compound	case	functional	remark	result
HfO2/SiO2 on Si(001) (model 2)	Si atom (bonded to 4 O at 1.60 to 1.64 Å; 2.1 Å into the amorphous SiO2 from the SiO2/HfO2 interface nearest the channel's lower face) in a stack	HSE06 ΔSCF	atoms' shifts narrowly missed their lab check; one small model of the interface; the frozen core made Si's shifts 12% too large in test molecules; includes this model's interface dipole	core-level Si 2p binding-energy shift (relative to the mean line inside the Si) 3.14 eV
gaseous [WCl5]2	-	PBE0-D3(BJ)	a ground state's spin is unsure	energy of the broken-symmetry singlet relative to the triplet 1.1 kJ/mol
gas-phase dissociative electron attachment e⁻ + Pt(MeCp)Me2 → PtMe2 + MeCp⁻	-	PBE0-D3(BJ)//ωB97X-D3(BJ)	not checked against measurements	thermochemical threshold energy at 0 K 0.74 eV
bare TiN(100) substrate compared with an amorphous Si₃N₄ substrate exposing 4.3 NH₂ and 4.3 NH sites per nm²	initial uptake of bis(cyclopentadienyl)ruthenium after the inhibitor butanethiol (100 Pa; a full layer wherever it stays), precursor pressure of 10 Pa	transition-state theory on r2SCAN+rVV10 (no better than guessing on published processes)	this method missed its lab check on sticking probabilities; first steps on ideal surfaces, not a film's selectivity; one patch of a glass that a learned potential made; the slab has a lower form; this approach missed its lab check on selectivity; uptake on TiN(100) is rough	log10 of the uptake rate on TiN(100) over that on Si3N4 (150 °C) -43.6; log10 of the uptake rate on TiN(100) over that on Si3N4 (250 °C) -35.1; log10 of the uptake rate on TiN(100) over that on Si3N4 (350 °C) -29.3
amorphous SiO₂ film surface with an areal OH density of 4.1/nm²	reaction O-H* + MoF6 → O-MoF5* + HF at a full inhibitor layer of butylphosphonic acid (bound by BuPO3H2 + OH* → PC4H10O3* + H2O; 3.4 per nm²), 1.45 nm² surface unit cell, gas-phase pressure of 10 Pa	transition-state theory on HSE06-D3(BJ)//r2SCAN+rVV10	not checked against measurements; one patch of a glass that a learned potential made; the slab has a lower form; with estimated vibrations	log10 of the rate constant of the reaction from the adsorbed state in s⁻¹ (400 °C) -7.8
amorphous MoO₃ surface bearing 4.1 OH groups per square nanometer, a model of the native oxide on Mo metal	MoO2Cl2 adsorbed on a full inhibitor layer of aniline (bound by aniline + OH* → C6H6N* + H2O; 2.7 per nm²), 1.46 nm² surface unit cell, gas-phase pressure of 10 Pa	transition-state theory on HSE06-D3(BJ)//r2SCAN+rVV10	not checked against measurements; one patch of a glass that a learned potential made; with estimated vibrations	log10 of the equilibrium fractional coverage by the intact molecule, ignoring reactions (400 °C) -8.1
vapor-phase Co(SiH₃)(CO)₄ splitting into neutral Co(SiH₃)(CO)₃ and CO fragments	-	r2SCAN-D4//ωB97X-D3(BJ)	not checked against measurements	bond dissociation energy at 0 K 1.74 eV
amorphous InGaZnO4 (cooled at 270 K/ps)	O atom (bonded to 1 In and 3 Zn at 1.91 to 2.30 Å), defect-free, quenched sample 4	HSE06 on r2SCAN geometries	such values missed their lab check; a learned potential made the glass	quadrupole coupling C_Q of ¹⁷O 3.67 MHz